Calculated properties

| crystal | system | functional | remark | result |
|---|---|---|---|---|
| an isolated pair of neutral H and Xe atoms | lowest electronic state found, spin-unrestricted | scalar-relativistic r²SCAN | - | twice the total spin projection (2S_z) at 0.6 Å 1; twice the total spin projection (2S_z) at 0.7 Å 1; twice the total spin projection (2S_z) at 0.8 Å 1; twice the total spin projection (2S_z) at 0.9 Å 1; twice the total spin projection (2S_z) at 1 Å 1; twice the total spin projection (2S_z) at 1.1 Å 1 |
| p(2×1)-O/Mo(110) (0.5 ML, threefold hollow) | surface Mo atom (bonded to O and 10 Mo, and to O of the adsorbate; 1.1 Å below the adsorbate-free surface's top heavy atom; one of 2 alike) beside reacted SiMe3(OMe) (split into C3H9Si (on O) and CH3O (on Mo)), surface coverage 0.89 nm⁻² | r²SCAN on r²SCAN+rVV10 geometries | other products may be lower | ground-state q_Bader(Mo) 0.56 e; final-state Bader charge of Mo, including the core-hole charge 0.11 e |